With r²SCAN+D3(BJ), we obtain for Be6SeS5 (space group P31m) a hole mass (harmonic mean over directions) of 0.813 m_e, a shear modulus (Hill average) of 24.25 GPa, a Young's modulus (Hill average) of 61.10 GPa, an energy of mixing from BeSe and BeS in the P-3m1 structure of 3.275 meV/atom and a Poisson's ratio (Hill average) of 0.260. Calculations on a SrZnGa2Sn(100) slab (space group Imm2) (4.5 Å film) with r²SCAN yield a work function of 3.87 eV. Calculations on Mg2HgZnS4 (space group P3m1) with PET-MAD-S 1.6+D3(BJ) (machine-learned potential) yield an elastic constant C44 of 16.87 GPa, a Poisson's ratio (Hill average) of 0.357, a longitudinal speed of sound in a polycrystal of 4.654 km/s, a transverse speed of sound in a polycrystal of 2.192 km/s and an elastic Debye temperature of 260.6 K. Calculations on the (11-20) surface of LaNiCuGa (space group R3m) (6.3 Å film) with HSE12s yield a density of states within about 0.2 eV of the Fermi level of 0.645 states/eV per atom. With HISS, we obtain for L12 VIr3 a density of states within about 0.4 eV of the Fermi level of 0.317 states/eV per atom. With r²SCAN, we obtain for a Hf2ZrN(110) slab (space group Pnna) (9.4 Å film) a surface energy of 2.24 J/m2. Calculations on K4Ca4AsP3 (space group I4mm) with r²SCANh yield a computed band gap of 2.53 eV. Calculations on Al substituting for Pt in Ca2PtSi (space group R3m) (1 in 7) with BEEF-vdW (remark: doubtful: it includes the strain energy of another functional's geometry) yield a substitution energy of 1.60 eV. Calculations on a Mn-for-Si substitution (MnSi) in chalcopyrite cadmium silicon arsenide (6.25% Mn) with r²SCAN yield a net spin moment of the cell of 3 μB and a largest spin moment on one atom of 3.704 μB. Calculations on Mg4Zn3O7 (space group Imm2) with vdW-DF2 (remark: doubtful: it includes the strain energy of another functional's geometry) yield an energy of formation of -2.41 eV/atom. Calculations on a Se-for-S substitution (SeS) (3-fold site) in lacunar spinel Mo4GaS8 (space group F-43m) (12.5% Se) with rSCAN (remark: doubtful: the cells may differ in a second way, such as a distortion that only some of them made, so their differences needn't come from the stated change) yield a density of states within about 0.4 eV of the Fermi level of 0.393 states/eV per atom. With GGA-PBEsol, we obtain for a neutral Mn-on-Pt antisite (site 1 of 4) in La2MnPt9 (space group P4/mmm) (24-atom cell, from the pure elements) a defect formation energy of -0.21 eV. With r²SCAN, we obtain for neutral interstitial Cu (Cu_i) in YCuAs2 (space group C2/m) (32-atom cell) a density of states within about 0.4 eV of the Fermi level of 0.165 states/eV per atom. Calculations on a sheet of Hf2Sn2PtSe10 with r²SCAN+D3(BJ) yield a computed widest gap near the Fermi level of 1.120 eV and a computed gap between filled and empty levels of 1.120 eV. Calculations on a W-for-Au substitution (WAu) in β-Ti3Au (25% W) with PBEsol+DMFT yield a largest lasting moment of a d shell in the paramagnet of 0.227 μB and a largest instantaneous moment of a d shell of 1.663 μB. With HSEsol, we obtain for a slab model of the (100) surface of HfZrCoAs (about 10 Å thick (on the ordered crystal's own axes), with Sb for the outermost As) a density of states within about 0.2 eV of the Fermi level of 0.542 states/eV per atom. With r²SCAN, we obtain for AgCrTiS4 (space group I2_12_12_1) a lattice constant a of 7.236 Å, a lattice constant b of 7.319 Å and a lattice constant c of 10.18 Å. Calculations on TiCoNiZn (space group F-43m) with GGA-PBEsol yield a volume of 11.9 Å³/atom. With r²SCAN, we obtain for an As-for-P substitution (AsP) (next to 3 Hf, 1 Sc and 2 Y) in YScHf2P4 (space group P2/m) (1 in 16) a lattice constant a of 6.543 Å, a lattice constant b of 3.785 Å, a lattice constant c of 6.601 Å, a mean distance from the doped site to its 6 nearest neighbours of 2.733 Å and a change in volume per atom of 0.588 %. Calculations on a (100) film of MgScHf (about 8 Å thick) with rev-vdW-DF2 yield a density of states within about 0.2 eV of the Fermi level of 1.288 states/eV per atom. With PET-OMat-S (machine-learned potential), we obtain for a Pd3Ag2Sn(010) slab (space group Cmmm) (12.3 Å film) a surface energy of 1.10 J/m2. With r²SCAN, we obtain for TiIrAl2 (space group I-4m2) a lattice constant a of 3.903 Å, a lattice constant c of 7.709 Å, a density of 8.316 g/cm³, a mean distance to the nearest neighbour of 2.743 Å and a shortest distance between two atoms of 2.743 Å. With HSE, we obtain for a Bi-for-Ge substitution (BiGe) in Pd3PtGe2 (space group C2/c) (1 in 8) a density of states within about 0.4 eV of the Fermi level of 0.228 states/eV per atom. With HSE, we obtain for a Ca2MgO3(100) slab (space group Immm) (9.7 Å film) an ionization energy of 4.62 eV. Calculations on Nb substituting for Pt in PtTe2 (space group C2/m) (1 in 12) with HSE06+D3(BJ) (remark: doubtful: it includes the strain energy of another functional's geometry) yield a substitution energy of 0.70 eV. With WC, we obtain for an Ag2PbBr4(110) slab (space group C2/m) (12.7 Å film) an electron affinity of 4.04 eV. Calculations on a Ge2Si2C(100) slab (space group Imm2) (7.1 Å film) with GGA-PBEsol (remark: doubtful: the cells may differ in a second way, such as a distortion that only some of them made, so their differences needn't come from the stated change) yield a density of states within about 0.2 eV of the Fermi level of 0.222 states/eV per atom. Calculations on the (010) surface of PtAg (space group Pmmn) (9.4 Å film) with PET-OMAD-S (machine-learned potential) (remark: doubtful: the cells may differ in a second way, such as a distortion that only some of them made, so their differences needn't come from the stated change) yield a surface energy of 1.15 J/m2. With OFR2, we obtain for MgV2Ir3 (space group P4/mmm) (remark: doubtful: it includes the strain energy of another functional's geometry) an energy of formation of -0.50 eV/atom. Calculations on a Ti-for-Zr substitution (TiZr) (17-fold site) in Zr5CoSb3 (space group P6_3/mcm) (1 in 20) with HSE12s yield a density of states within about 0.4 eV of the Fermi level of 0.545 states/eV per atom. With HSE, we obtain for Ti4CrN5 (space group I4/mmm) (remark: not the ground state; doubtful: it includes the strain energy of another functional's geometry) an energy of formation of -1.61 eV/atom. With vdW-DF3-opt1, we obtain for a La2Cu2O5(100) slab (space group Pbam) (10.8 Å film) a computed band gap of 0.00 eV.